First-principles data

[PBEsol] Ni2Co2RuSi10 (space group #160), -1.5% uniaxial strain along [1-100]: mean transverse strain = 0.546 %
[PBEsol] AlTa (space group #123), +1% uniaxial strain along [001]: mean transverse strain = -0.270 %
[PBE] ErLaPAs (space group #160), +1.5% uniaxial strain along [0001]: mean transverse strain = -0.449 %
[PBE] InGaPAs (space group P3m1), -3% uniaxial strain along [0001]: mean transverse strain = 0.620 %
[PBE+D3(BJ)] GeSSe (space group P3m1), -0.5% uniaxial strain along [1-100]: mean transverse strain = 0.198 %
[PBEsol] CoSe (space group #194), -1.2% uniaxial strain along [0001]: mean transverse strain = 0.374 %
[r2SCAN] tetragonal SnK2Cl6, +3% uniaxial strain along [001]: mean transverse strain = -0.977 %
[PBE] ζ′-SnAu5, +1% uniaxial strain along [11-20]: mean transverse strain = -0.412 %
[PBEsol] low quartz (SiO2), -3% uniaxial strain along [1-100]: mean transverse strain = 0.301 %
[PBEsol] Zn5S4Se (space group #160), -2% uniaxial strain along [0001]: mean transverse strain = 0.516 %
[PBEsol] GaInN2 (space group #156), -1.5% uniaxial strain along [1-100]: mean transverse strain = 0.416 %
[PBEsol] In2Te5 (space group #87), +0.75% uniaxial strain along [001]: mean transverse strain = -0.128 %
[PBEsol] AlGaCO (space group #156), +1.2% uniaxial strain along [0001]: mean transverse strain = -0.254 %
[rVV10] WMoS2Te2 (space group P-6m2), -3% uniaxial strain along [1-100]: mean transverse strain = 0.669 %
[PBEsol] SnPb3SeTe3 (space group #123), +1% uniaxial strain along [110]: mean transverse strain = -0.045 %
[PBEsol] HgCd4S5 (space group #156), +1.6% uniaxial strain along [0001]: mean transverse strain = -0.514 %
[PBE] A-Gd2O3, +0.8% uniaxial strain along [0001]: mean transverse strain = -0.199 %
[PBEsol] rutile TiO2 (space group #136), -0.75% uniaxial strain along [001]: mean transverse strain = 0.254 %
[PBEsol] GaAlN2 (space group P3m1), -1.5% uniaxial strain along [1-100]: mean transverse strain = 0.377 %
[PBE] AlB2-type VB2 (space group P6/mmm), +1.6% uniaxial strain along [1-100]: mean transverse strain = -0.284 %
[PBEsol] YNi4B (space group P6/mmm), +3% uniaxial strain along [11-20]: mean transverse strain = -0.763 %
[r2SCAN] AlBaBO3F2 (space group #190), +0.75% uniaxial strain along [0001]: mean transverse strain = -0.123 %
[PBEsol] tetragonal ZrOS (space group P4/nmm), +3% uniaxial strain along [110]: mean transverse strain = -0.746 %
[PBE] wurtzite CuCl, -1% uniaxial strain along [1-100]: mean transverse strain = 0.388 %
[r2SCAN] Cd4ZnSe5 (space group I-4m2), -0.8% uniaxial strain along [001]: mean transverse strain = 0.337 %
[rev-vdW-DF2] WTaSe2Te2 (space group P-6m2), +0.8% uniaxial strain along [1-100]: mean transverse strain = -0.177 %
[PBEsol] MnSrSbF (space group #129), -3% uniaxial strain along [001]: mean transverse strain = 1.005 %
[PBE] δ-WN (space group P-6m2), -0.75% uniaxial strain along [11-20]: mean transverse strain = 0.190 %
[PBEsol] WTiCN (space group #156), -3% uniaxial strain along [0001]: mean transverse strain = 0.440 %
[PBE+D3(BJ)] MoYSe3 (space group #156), +0.75% uniaxial strain along [11-20]: mean transverse strain = -0.241 %
[PBEsol] Pt2LaSi (space group #166), +2% uniaxial strain along [11-20]: mean transverse strain = -0.701 %
[PBE+D3(BJ)] MoNbS3Se (space group #156), -0.5% uniaxial strain along [1-100]: mean transverse strain = 0.100 %